Calculated properties

- P6_3/mmc Ho(10-11)/P6_3/m Si3N4(10-10) interface: r²SCAN+rVV10 (remark: this method failed a lab check: work of separation) work of separation W_sep 3.55 J/m^2
- Fm-3m Pt(110) on F-43m BAs(110): r²SCAN+rVV10 (remark: this method failed a lab check: work of separation) work of separation W_sep 3.35 J/m^2
- Pm-3m KZnF3(110) on Cm ScAl3N4(010) [wurtzite (11-20)]: r²SCAN+rVV10 work of separation W_sep 1.78 J/m^2, d_min (film–substrate) 1.78 Å, interface dipole barrier 0.869 eV
- Fm-3m NiSi2(110)/P4/mmm FeNi(001) interface: r²SCAN+rVV10 work of separation W_sep 3.96 J/m^2, d_min (film–substrate) 2.15 Å, junction contact potential 0.207 eV